Computed values

Compound, Symmetry, System, Method, Remark, ²⁹Si Fermi contact term [MHz], Anisotropic HF interaction constant b for ²⁹Si (defined by A∥ = a + 2b) [MHz]
4H-SiC, "P6₃mc, #186", "Va_C–Mg_Si center, 4H polytype, charge +1, spin 1/2, on the hexagonal site of Si and the quasi-cubic site of C, about C1 symmetry, nucleus: Si with 4 C at 1.85 to 1.89 Å, 1.85 Å from the atom with the most spin, mean of 2 alike", HSE, the isotropic part lacks core polarization, 27.3, -1.10
zincblende SiGe, -, "Va_Si center, an ordered alloy, charge +1, spin 1/2, about C3v symmetry, nucleus: Si with 4 Ge at 2.40 to 2.41 Å, 9.82 Å from the atom with the most spin, mean of 3 alike", PBEsol on HSE06 geometries, "sensitive to the k-mesh; rough, as it's sensitive to the k-mesh; the isotropic part lacks core polarization", -1.78, -0.94
diamond cubic Si, Fd-3m, "Ge on Si's site next to Zn on Si's site, charge -1, spin 1/2, about Cs symmetry, nucleus: Si with 4 Si at 2.35 to 2.36 Å, 5.95 Å from the atom with the most spin, mean of 2 alike", PBEsol on HSE06 geometries, sensitive to the k-mesh; the isotropic part lacks core polarization, -10.4, -3.82
sinoite (Si₂N₂O), -, "Hᵢ–Va_N center, charge +1, spin 1/2, about C1 symmetry, nucleus: Si with 1 O at 1.60 Å and 2 N at 1.69 to 1.71 Å, with the most spin", PBEsol on HSE06 geometries, this charge is never the stable one; the isotropic part lacks core polarization, -327, -27.1
β-Si₃N₄, "P6₃/m, #176", "P_Si–P_Si center, charge +1, spin 1/2, about C1 symmetry, nucleus: Si with 4 N at 1.73 to 1.76 Å, 2.94 Å from the atom with the most spin", PBEsol on HSE06 geometries, this charge is never the stable one; the isotropic part lacks core polarization, -25.3, -0.84
α-quartz SiO₂, "P3₂21, #154", "Ag_Si center, charge -2, spin 1/2, about C2 symmetry, nucleus: Si with 4 O at 1.55 to 1.66 Å, 3.34 Å from the atom with the most spin, mean of 2 alike", HSE, the isotropic part lacks core polarization, -3.27, -1.03
zircon-type ZrSiO₄, -, "Va_Zr center, charge +1, spin 1/2, about C1 symmetry, nucleus: Si with 4 O at 1.60 to 1.70 Å, 1.7 Å from the atom with the most spin", r2SCAN on HSE06 geometries, the state is in doubt; the isotropic part lacks core polarization, 33.8, -0.90
HfZrO₄, "Pc, #7", "Si_Hf center, polar orthorhombic phase, Hf and Zr in alternate (001) planes, charge -1, spin 1/2, about C1 symmetry, nucleus: Si with 3 O at 1.67 to 1.70 Å, part of the defect and with the most spin", DD-PBE0 on HSE06 geometries, the isotropic part lacks core polarization, -1690, -58.1